Simulation summary

Within DD-PBE0 + transition-state theory with r2SCAN prefactors, an O vacancy holding two H in amorphous In-Ga-Zn oxide (In:Ga:Zn = 1:1:2) (mean over sites) (remark: a learned potential made the glass; not checked against measurements; in r2SCAN it would probably ionise first at some sites) is found to have a log10(k/s⁻¹) of the lowest-barrier metal-to-metal H hop at 100 °C, q = 0 of 1.0, a log10(k/s⁻¹) of the lowest-barrier metal-to-metal H hop at 250 °C, q = 0 of 4.5 and a log10(k/s⁻¹) of the lowest-barrier metal-to-metal H hop at 400 °C, q = 0 of 6.5. Within HSE06 on r2SCAN geometries, an O atom (bonded to 1 In, 1 Ga and 2 Zn; 3.65 Å from the defect) at an O vacancy (charge +2; the missing O was bonded to 1 In and 3 Zn; nearest metals Zn at 2.4 Å, Zn at 2.4 Å, Zn at 2.4 Å, In at 2.6 Å and Zn at 3.1 Å) in amorphous indium gallium zinc oxide with an atomic ratio of In:Ga:Zn = 1:1:4 (remark: such values missed their lab check; a learned potential made the glass; includes a lasting rearrangement of the glass) is found to have a ¹⁷O NMR quadrupolar coupling parameter C_Q of -1.24 MHz. Within RPBE, AlSrSi (P-6m2, #187) is found to have a cell length a of 4.298 Å and a cell parameter along the c axis of 4.825 Å. Na_i in alpha-quartz SiO2 (P3221, #154) (total spin moment of 1 μB in the 0 charge state and 0 μB in the -1 charge state, with a metastable structure in the -1 charge state) was studied in HISS + one-dimensional multiphonon theory with HSE06 coupling (remark: one charge is never the lowest (negative U); one vibration describes it poorly; near or past the s-wave limit, so it only shows fast capture; such values missed their lab check badly, and real capture can be far faster), where its σn(T = 300 K) for direct multiphonon capture of an electron at a defect of charge 0 equals 1.3e-14 cm². an isolated system of one neutral nitrogen atom and one neutral tantalum atom (state: lowest found, energy reference: free atoms) was studied in scalar-relativistic r2SCAN (remark: not checked against measurements), where its interaction energy at a separation of 0.5 Å equals 760.7 eV, its interaction energy at a separation of 0.6 Å equals 418.6 eV and its interaction energy at a separation of 0.7 Å equals 234.9 eV. a free-standing (0001) film of 8 cation layers cut from α (corundum, R-3c) Al2O3 (indexed on a 4.8 × 4.8 × 13.0 Å cell, with 1 × (O replaced by NH) on each face per 20 Å² cell) was studied in r2SCAN+rVV10 (remark: not checked against measurements), where its surface stress fxx (x along the 4.75 Å cell edge, tensile > 0) equals -8.32 N/m, its in-plane surface stress normal to the 4.75 Å lattice vector (positive = tensile) equals -8.18 N/m and its absolute shear surface stress along the 4.75 Å lattice vector equals 0.29 N/m. Within transition-state theory on r2SCAN+rVV10 with RPBE's prefactor, the Cu monomer on Co(0001) with a quarter of the first-layer atoms replaced by Sb (remark: not checked against measurements; the added element's arrangement is assumed) is found to have a hopping rate per path in the easiest direction at 25 °C of 3.5e+06 s⁻¹, a hopping rate per path in the easiest direction at 100 °C of 4.9e+07 s⁻¹, a hopping rate per path in the easiest direction at 250 °C of 9.8e+08 s⁻¹ and a hopping rate per path in the easiest direction at 400 °C of 5.2e+09 s⁻¹. tetragonal (P42/nmc) Hf0.5Zr0.5O2 with Ga on 6.25% of the cation sites and compensating vacancies on 1.56% of the O sites (clamped to the polar phase's (111) plane at -3% biaxial strain, in its own lowest orientation, one quasi-random Hf15Zr15Ga2O63 cell) was studied in r2SCAN+rVV10 (remark: the tetragonal cell is distorted, and is tetragonal only on average), where its mean Bader charge on Ga atoms equals 2.00 e, its mean Bader charge on Hf atoms equals 2.72 e, its mean Bader charge on Zr atoms equals 2.68 e and its mean Bader charge on O atoms equals -1.35 e.